Formula & System & Theory & Remark & Result \\
\hline
Hf0.5Zr0.5O2 in the polar orthorhombic Pca2_1 phase & (101) film at -1% biaxial strain, one quasi-random Hf16Zr16O64 cell, single domain, axis 1 the long one and 3 along the polarization as counted from fluorite & r2SCAN+rVV10 & not checked against measurements & piezoelectric charge constant d33,f of a clamped film, perpendicular to the film plane -4.46 pm/V \\
wurtzite AlN with In on 8.33% of the cation sites & (0001) film at -1% biaxial strain, one quasi-random Al44In4N48 cell, single domain & r2SCAN+rVV10 & this method missed its lab check & piezoelectric charge constant d33,f of a clamped film, perpendicular to the film plane 3.19 pm/V \\
polar o-HfO2 with 6.25% of the cations replaced by Ti & (001) film at 0% biaxial strain, one quasi-random Hf30Ti2O64 cell, single domain, axis 1 the long one and 3 along the polarization as counted from fluorite & PBEsol & not checked against measurements & piezoelectric charge constant d33,f of a clamped film, perpendicular to the film plane -3.93 pm/V \\
In-doped polar orthorhombic ZrO2 (Pca2₁) with In on 6.25% of cation sites and charge-compensating vacancies on 1.56% of O sites & (001) film at 0% biaxial strain, one quasi-random Zr30In2O63 cell, single domain, axis 1 the long one and 3 along the polarization as counted from fluorite & r2SCAN+rVV10 & not checked against measurements & piezoelectric charge constant d33,f of a clamped film, perpendicular to the film plane -3.59 pm/V \\
wurtzite Al0.67Sc0.33N with Y on 8.33% of the cation sites & (0001) film at +1% biaxial strain, one quasi-random Al28Sc16Y4N48 cell, single domain & r2SCAN & the same calculation in r2SCAN+rVV10 missed its lab check & piezoelectric charge constant d33,f of a clamped film, perpendicular to the film plane 16.05 pm/V \\
Sc-doped polar orthorhombic ZrO2 (Pca2₁) with Sc on 6.25% of cation sites and charge-compensating vacancies on 1.56% of O sites & (001) film at +1% biaxial strain, one quasi-random Zr30Sc2O63 cell, single domain, axis 1 the long one and 3 along the polarization as counted from fluorite & r2SCAN+rVV10 & not checked against measurements & piezoelectric charge constant d33,f of a clamped film, perpendicular to the film plane -4.81 pm/V \\
wurtzite AlN & (0001) film at -1% biaxial strain, single domain & r2SCAN & not checked against measurements & piezoelectric charge constant d33,f of a clamped film, perpendicular to the film plane 3.13 pm/V \\
wz-ZnO with a cation-site Mg concentration of 66.7% & (0001) film at -1% biaxial strain, one quasi-random Mg32Zn16O48 cell, single domain & r2SCAN+rVV10 & this method missed its lab check & piezoelectric charge constant d33,f of a clamped film, perpendicular to the film plane 7.61 pm/V \\
polar orthorhombic (Pca21) ZrO2 & (011) film at -3% biaxial strain, single domain, axis 1 the long one and 3 along the polarization as counted from fluorite & LDA & not checked against measurements & piezoelectric charge constant d33,f of a clamped film, perpendicular to the film plane -2.05 pm/V \\
wurtzite GaN with La on 33.3% of the cation sites & (0001) film at -3% biaxial strain, one quasi-random Ga32La16N48 cell, single domain & r2SCAN & the same calculation in r2SCAN+rVV10 missed its lab check; functionals disagree widely & piezoelectric charge constant d33,f of a clamped film, perpendicular to the film plane -1.97 pm/V \\
wz-AlN with a cation-site La concentration of 33.3% & (0001) film at +2% biaxial strain, one quasi-random Al32La16N48 cell, single domain & PBEsol & the same calculation in r2SCAN+rVV10 missed its lab check & piezoelectric charge constant d33,f of a clamped film, perpendicular to the film plane 7.11 pm/V \\
Er-doped polar orthorhombic HfO2 (Pca2₁) with Er on 6.25% of cation sites and charge-compensating vacancies on 1.56% of O sites & (001) film at -2% biaxial strain, one quasi-random Hf30Er2O63 cell, single domain, axis 1 the long one and 3 along the polarization as counted from fluorite & LDA & not checked against measurements & piezoelectric charge constant d33,f of a clamped film, perpendicular to the film plane -2.14 pm/V \\
wurtzite-structure AlN containing 8.33 at.% calcium and 8.33 at.% hafnium relative to total cations & (0001) film at 0% biaxial strain, one quasi-random Al40Ca4Hf4N48 cell, single domain & r2SCAN+rVV10 & this method missed its lab check & piezoelectric charge constant d33,f of a clamped film, perpendicular to the film plane 5.96 pm/V \\
wurtzite AlN with In on 16.7% of the cation sites & (0001) film at 0% biaxial strain, one quasi-random Al40In8N48 cell, single domain & LDA & the same calculation in r2SCAN+rVV10 missed its lab check & piezoelectric charge constant d33,f of a clamped film, perpendicular to the film plane 4.10 pm/V \\
Al-doped polar orthorhombic Hf0.5Zr0.5O2 (Pca2₁) with Al on 6.25% of cation sites and charge-compensating vacancies on 1.56% of O sites & (001) film at -1% biaxial strain, one quasi-random Hf15Zr15Al2O63 cell, single domain, axis 1 the long one and 3 along the polarization as counted from fluorite & LDA & not checked against measurements & piezoelectric charge constant d33,f of a clamped film, perpendicular to the film plane -2.19 pm/V \\
zirconium-doped wurtzite AlN (6.25% of the cation sites) with 2.08% compensating cation vacancies & (0001) film at +2% biaxial strain, one quasi-random Al44Zr3N48 cell, single domain & r2SCAN & the same calculation in r2SCAN+rVV10 missed its lab check & piezoelectric charge constant d33,f of a clamped film, perpendicular to the film plane 9.05 pm/V \\
wz-GaN with a cation-site Sc concentration of 16.7% & (0001) film at +2% biaxial strain, one quasi-random Ga40Sc8N48 cell, single domain & PBEsol & the same calculation in r2SCAN+rVV10 missed its lab check & piezoelectric charge constant d33,f of a clamped film, perpendicular to the film plane 6.46 pm/V \\
polar o-Hf0.5Zr0.5O2 (Pca2_1) with a cation sublattice that is 12.5% W and 6.25% vacant, the vacancies compensating the W & stress-free, one quasi-random Zr14Hf12W4O64 cell, single domain, axis 1 the long one and 3 along the polarization as counted from fluorite & HSE06 & not checked against measurements; the polar phase is strongly distorted; functionals disagree widely & film piezoelectric modulus d33,f under substrate clamping, along c -5.98 pm/V \\
wurtzite-structure AlN containing 8.33 at.% zinc and 8.33 at.% zirconium relative to total cations & (0001) film at -3% biaxial strain, one quasi-random Al40Zn4Zr4N48 cell, single domain & LDA & the same calculation in r2SCAN+rVV10 missed its lab check & piezoelectric charge constant d33,f of a clamped film, perpendicular to the film plane 3.54 pm/V \\
Pca21-phase Hf0.5Zr0.5O2 with silicon on 6.25% of its cation sites and charge-uncompensated vacancies on 3.12% of its O sites & stress-free, one quasi-random Hf15Zr15Si2O62 cell, single domain, axis 1 the long one and 3 along the polarization as counted from fluorite & HSE06 & not checked against measurements; the polar phase is strongly distorted; functionals disagree widely & film piezoelectric modulus d33,f under substrate clamping, along c -17.94 pm/V \\
polar o-HfO2 with 6.25% of the cations replaced by Sn & (001) film at -2% biaxial strain, one quasi-random Hf30Sn2O64 cell, single domain, axis 1 the long one and 3 along the polarization as counted from fluorite & r2SCAN & not checked against measurements & piezoelectric charge constant d33,f of a clamped film, perpendicular to the film plane -1.84 pm/V \\
wurtzite-structure GaN containing 16.7 at.% calcium and 16.7 at.% silicon relative to total cations & (0001) film at -2% biaxial strain, one quasi-random Ga32Ca8Si8N48 cell, single domain & r2SCAN & the same calculation in r2SCAN+rVV10 missed its lab check; functionals disagree widely & piezoelectric charge constant d33,f of a clamped film, perpendicular to the film plane 0.62 pm/V \\
polar o-ZrO2 with 6.25% of the cations replaced by Ce & (111) film at +2% biaxial strain, one quasi-random Zr30Ce2O64 cell, single domain, axis 1 the long one and 3 along the polarization as counted from fluorite & LDA & not checked against measurements & piezoelectric charge constant d33,f of a clamped film, perpendicular to the film plane -0.60 pm/V \\
wurtzite AlN with Mg on 16.7% of the cation sites and Ta on 8.33% of the cation sites & (0001) film at +3% biaxial strain, one quasi-random Al36Mg8Ta4N48 cell, single domain & PBEsol & the same calculation in r2SCAN+rVV10 missed its lab check & piezoelectric charge constant d33,f of a clamped film, perpendicular to the film plane 17.30 pm/V \\
polar o-Hf0.5Zr0.5O2 with 6.25% of the cations replaced by Ce & (111) film at -2% biaxial strain, one quasi-random Hf15Zr15Ce2O64 cell, single domain, axis 1 the long one and 3 along the polarization as counted from fluorite & r2SCAN & not checked against measurements & piezoelectric charge constant d33,f of a clamped film, perpendicular to the film plane -4.18 pm/V \\
La-doped polar orthorhombic HfO2 (Pca2₁) with La on 12.5% of cation sites and charge-compensating vacancies on 3.12% of O sites & (001) film at -2% biaxial strain, one quasi-random Hf28La4O62 cell, single domain, axis 1 the long one and 3 along the polarization as counted from fluorite & r2SCAN+rVV10 & not checked against measurements; the polar phase is strongly distorted & piezoelectric charge constant d33,f of a clamped film, perpendicular to the film plane 0.58 pm/V \\
Sr-doped polar orthorhombic Hf0.5Zr0.5O2 (Pca2₁) with Sr on 3.12% of cation sites and charge-compensating vacancies on 1.56% of O sites & (001) film at +1% biaxial strain, one quasi-random Zr16Hf15SrO63 cell, single domain, axis 1 the long one and 3 along the polarization as counted from fluorite & r2SCAN+rVV10 & not checked against measurements & piezoelectric charge constant d33,f of a clamped film, perpendicular to the film plane -4.97 pm/V \\
Zn-doped polar orthorhombic Hf0.5Zr0.5O2 (Pca2₁) with Zn on 3.12% of cation sites and charge-compensating vacancies on 1.56% of O sites & (111) film at -2% biaxial strain, one quasi-random Zr16Hf15ZnO63 cell, single domain, axis 1 the long one and 3 along the polarization as counted from fluorite & r2SCAN+rVV10 & not checked against measurements & piezoelectric charge constant d33,f of a clamped film, perpendicular to the film plane -3.50 pm/V \\
polar o-phase (Pca21) HfO2 containing uncompensated O vacancies at a site concentration of 3.12% & (111) film at -2% biaxial strain, Hf32O62 cell, single domain, axis 1 the long one and 3 along the polarization as counted from fluorite & r2SCAN & not checked against measurements & piezoelectric charge constant d33,f of a clamped film, perpendicular to the film plane -2.50 pm/V \\
anion-doped polar o-ZrO2 with 3.12% of the anion sites occupied by N and 1.56% of the O sites vacant as charge compensation & (111) film at 0% biaxial strain, Zr32O61N2 cell, single domain, axis 1 the long one and 3 along the polarization as counted from fluorite & LDA & not checked against measurements & piezoelectric charge constant d33,f of a clamped film, perpendicular to the film plane -1.29 pm/V \\
Sr-doped polar orthorhombic ZrO2 (Pca2₁) with Sr on 6.25% of cation sites and charge-compensating vacancies on 3.12% of O sites & (111) film at 0% biaxial strain, one quasi-random Zr30Sr2O62 cell, single domain, axis 1 the long one and 3 along the polarization as counted from fluorite & LDA & not checked against measurements & piezoelectric charge constant d33,f of a clamped film, perpendicular to the film plane -2.80 pm/V \\
Cr-doped polar orthorhombic Hf0.5Zr0.5O2 (Pca2₁) with Cr on 18.8% of cation sites and charge-compensating vacancies on 4.69% of O sites & stress-free, one quasi-random Hf13Zr13Cr6O61 cell, single domain, axis 1 the long one and 3 along the polarization as counted from fluorite & LDA & not checked against measurements & film piezoelectric modulus d33,f under substrate clamping, along c -5.44 pm/V \\